First-principles data

Q: What does DFT-r2SCAN give for bismuth(III) azide (P-1)?
A: The bulk modulus B is 19 GPa.

Q: What does DFT-r2SCAN give for strontium zincate (Pnma)?
A: The bulk modulus B is 104 GPa.